DFT results

According to rev-vdW-DF2, the band of the bend of OH bonded to Si (mixed with the motion of the slab's own bonds; the lower in wavenumber of 2 such; one mode per cell) at the reacting site before the step O-H* + Si(nPr)Cl3 → O-Si(nPr)Cl2* + HCl on amorphous SiO2 surface carrying 4.1 × 10¹⁴ OH/cm² (1.5 nm² cell) (remark: such values missed their lab check in r2SCAN+rVV10; one small patch, and a learned potential made the glass; less sure, as it couples to atoms that were held) has a ν̃_harm of 817 1/cm.
According to r²SCAN, the Co interstitial (Co_i) in rhombohedral BaTiO3 in R3m, No. 160 (remark: a lower state may be missing) has a number of unpaired electrons in the +4 charge state of 3, a number of unpaired electrons in the +3 charge state of 2, a number of unpaired electrons in the +2 charge state of 1, a number of unpaired electrons in the +1 charge state of 0.0 and a number of unpaired electrons in the 0 charge state of 1.
According to rev-vdW-DF2, the conversion of adsorbed CH3CH2OH to adsorbed CH3CHOH plus adsorbed hydrogen on Ru(0001) covered beforehand by 1.3 DMBD per nm² (1.59 nm² cell, dmbd: 2,3-dimethylbutadiene) (remark: this method missed its lab check on clean surfaces' barriers; the clean surface's cell may differ in width) has a ΔΔE_TS (covered − clean, each vs. gas phase) of 0.20 eV.
According to r²SCAN, P trapped at a vacancy of Mo in Mo3Al in Pm-3n, No. 223 (P next to 11 Mo and 1 Al, one Al atom moved from its own site to a site of Mo, including the vacancy's formation, P taken from PH3 with release of H2, removed Mo referred to the pure element) (remark: not checked against measurements) has a heat of solution without zero-point correction of 0.88 eV and a zero-point-corrected energy of solution ΔE_sol of 0.68 eV.
At the HSE06 on r2SCAN geometries level, an O atom (bonded to 3 In and 1 Zn; 3.10 Å from the defect) at an O vacancy with one H 3.7 Å away (charge -1; as H on metal; the missing O was bonded to 1 In, 1 Ga and 2 Zn; the metals nearest to the vacant site are Zn at 1.6 Å, In at 2.0 Å, In at 2.2 Å, Zn at 2.3 Å and Ga at 3.0 Å) in amorphous InGaZnO_x (In/Ga/Zn molar ratio 4/2/3) (remark: such values missed their lab check; a learned potential made the glass; it may ionize in a larger cell; metals trap two of the electrons, and in HSE06 such forms are almost never as stable as charge +1) shows a C_Q (e²qQ/h) of ¹⁷O of 2.81 MHz.
At the r²SCAN level, cleavage on the (11-20) plane of TaN in P-62m, No. 189 (ε-phase structure, cut between atomic planes 1.58 Å apart, with N outermost on one side and Ta on the other) (remark: r2SCAN probably overstates the clean faces' magnetism) shows a maximum local magnetic moment at a rigid opening of 1.05 Å of 0.15 Bohr magnetons, a maximum local magnetic moment at a rigid opening of 1.4 Å of 0.37 Bohr magnetons, a maximum local magnetic moment at a rigid opening of 1.9 Å of 0.52 Bohr magnetons, a maximum local magnetic moment at a rigid opening of 2.6 Å of 0.50 Bohr magnetons, a maximum local magnetic moment at a rigid opening of 3.6 Å of 0.49 Bohr magnetons and a max. atomic magnetic moment (rigid cleavage, fully separated) of 0.45 Bohr magnetons.
According to r²SCAN, an O atom (bonded to 2 In and 2 Ga; 2.37 Å from the defect) at an O vacancy with two H 2.2 and 4.7 Å away (charge +2; as one H on metal and a hydroxyl; the missing O was bonded to 2 In, 1 Ga and 1 Zn; the metals nearest to the vacant site are Zn at 2.0 Å, Ga at 2.1 Å, In at 2.5 Å, In at 2.9 Å and Ga at 3.2 Å) in amorphous In-Ga-Zn oxide (In:Ga:Zn = 1:2:1) (remark: such values missed their lab check; a learned potential made the glass) has a C_Q (e²qQ/h) of ¹⁷O of -3.49 MHz and an asymmetry ηQ of the quadrupole coupling tensor of 0.70.
At the r²SCAN level, the Ti-Ti pair (Ti on Rh's site) in Rh in Fm-3m, No. 225 (108-site supercell, 4.67 Å apart, on lattice sites 4.66 Å apart, sharing 2 host neighbours) (remark: this method missed its lab check on indium's pairs in Cu and Ag; the interaction reaches far, so further shells and periodic images may matter) shows an Eb (positive if bound) of -0.094 eV.
At the r²SCAN level, F_O in amorphous Ga-Zn oxide (Ga:Zn = 1:1) (at an O site originally bonded to Ga at 1.85 Å, Ga at 1.89 Å, Zn at 2.12 Å, Zn at 2.25 Å) (remark: a learned potential made the glass; not checked against measurements; one site in one model) shows a (+/-) charge transition level below the CBM of -0.47 eV.
At the LAK on r2SCAN geometries level, an O atom (bonded to 1 In and 3 Zn at 1.95 to 2.15 Å) in amorphous In-Zn oxide (In:Zn = 1:2) (defect-free, quenched sample 6) (remark: such values missed their lab check; a learned potential made the glass) shows a C_Q (e²qQ/h) of ¹⁷O of -2.25 MHz.
At the optB86b-vdW on r2SCAN geometries level, the Li interstitial (Li_i) in MoC in P-6m2, No. 187 (remark: not checked against measurements) shows an E_sol(Li) vs. bulk Li of 2.37 eV.
According to r2SCAN+rVV10, the band of the bend of OH bonded to two Al (the 5th highest in wavenumber of 7 such; 2 modes per cell) at the reacting site before the step O-H* + (O)2MoF4* → (O)3MoF3* + HF (earlier: MoF6 binds at O-H and loses F as HF, then the grafted group loses F as HF to another O-H) on α-Al2O3(0001) (hydroxylated, bridging OH: 15.3 nm⁻²) (1.4 nm² cell) (remark: such values missed their lab check in r2SCAN+rVV10; less sure, as it couples to atoms that were held) has an intensity-weighted band centre (harmonic) of 798 1/cm.